Computed values

bcc Fe (110), 5.9 Å film; DFT-PBEsol; E_vac − E_F 5.02 eV [experimental value: work function 5.05 eV (bcc, single crystal, (110) face)]
Ti3CN2 in Immm, (010) surface, 8.5 Å film; optB88-vdW; E_vac − E_F 3.48 eV
PtNiSi2, (110)-oriented film, about 9 Å thick, with Ir for the outermost Ni; DFT-PBE; E_vac − E_F 4.92 eV
B31 NiSi (100), 5.2 Å film; DFT-PBE; E_vac − E_F 4.90 eV [experimental value: NiSi (Pnma): work function 4.82 eV]
PdSn4 (110) in Ccce, 5.6 Å film; DFT-r2SCAN; E_vac − E_F 4.50 eV
SbVN2Cl2 in R3m, atomically thin sheet, 1 layer; vdW-DF-C09 (remark: doubtful); E_vac − E_F 5.63 eV
tetragonal ZrAl3 (100), 4.0 Å film; DFT-PBEsol; E_vac − E_F 4.03 eV [experimental value: ZrAl3 (phase not stated): work function 3.31 eV (1400 K, approximate)]
AlCo (11-20) in P-6m2, 4.1 Å film; DFT-PBEsol; E_vac − E_F 4.21 eV
beta-LiAl (110), 4.5 Å film; DFT-PBE; E_vac − E_F 3.65 eV
ordered Zr0.5Ti0.5Si (100) in Pmn2_1, 9.3 Å film; DFT-PBE; E_vac − E_F 3.67 eV
Mg5CdO6 (100) in C2/m, 4.6 Å film; DFT-PBE; E_vac − E_F 3.84 eV
BiSbS3, Sn_{Bi} defect in a sheet, 1 in 4; DFT-PBE; E_vac − E_F 5.55 eV
ordered Sn0.5Si0.5O2, (010)-oriented film, about 10 Å thick ({110} on the underlying tetragonal axes), with Se for the outermost O; DFT-PBEsol; E_vac − E_F 5.25 eV
Cu4Al3 in R-3m, (11-20) surface, 5.4 Å film; DFT-PBEsol; E_vac − E_F 4.30 eV
NbWS3Se, atomically thin sheet; DFT-PBE; E_vac − E_F 5.89 eV
SrAg2, (110)-oriented film, about 8 Å thick; DFT-PBE; E_vac − E_F 3.24 eV
C54 TiGe2 (010), 8.7 Å film; DFT-PBE; E_vac − E_F 4.39 eV
PtSTe in P6_3mc, atomically thin sheet, 2 layers; PBE+D3(BJ) (remark: doubtful); E_vac − E_F 4.22 eV
FeCoNi (11-20) in P3m1, 6.2 Å film; DFT-r2SCAN; E_vac − E_F 4.22 eV
TiNbN2 (11-20) in P-6m2, 4.4 Å film; DFT-PBE; E_vac − E_F 3.74 eV
HfNbCN in P-6m2, (11-20) surface, 7.4 Å film; DFT-PBEsol; E_vac − E_F 3.17 eV
VP, (10-10)-oriented film, about 8 Å thick; DFT (LDA); E_vac − E_F 5.02 eV
ordered W0.5Mo0.5 (001) in Pmmm, 15.6 Å film; DFT-PBE; E_vac − E_F 4.64 eV
ZnSiCS, atomically thin sheet; PBE+D3(BJ) (remark: doubtful); E_vac − E_F 3.92 eV